Calculations on Ag2HgSiSe2S2 (C2, No. 5) with G₀W₀@r2SCAN, with spin-orbit coupling where it matters, at 300 K yield a DOS mass of electrons mde from G0W0 quasiparticle bands of 0.18 m_0.

Calculations on BaSiN2 (Cmce, No. 64) with G₀W₀@r2SCAN, with spin-orbit coupling where it matters, at 300 K yield a DOS mass of electrons mde from G0W0 quasiparticle bands of 2.32 m_0.

With G₀W₀@r2SCAN, with spin-orbit coupling where it matters, at 300 K, we obtain for ZrSnS3 (Pnma) a DOS mass of electrons mde from G0W0 quasiparticle bands of 1.90 m_0.

Calculations on BeSiP2 (I-42d, No. 122) with G₀W₀@r2SCAN, with spin-orbit coupling where it matters, at 300 K yield a DOS mass of electrons mde from G0W0 quasiparticle bands of 0.89 m_0.

With G₀W₀@r2SCAN, with spin-orbit coupling where it matters, at 300 K, we obtain for Ba4ZrTi3O12 (I4mm, No. 107) a DOS mass of electrons mde from G0W0 quasiparticle bands of 1.13 m_0.

With G₀W₀@r2SCAN, with spin-orbit coupling where it matters, at 300 K, we obtain for SiS (Cmc21) a DOS mass of electrons mde from G0W0 quasiparticle bands of 0.75 m_0.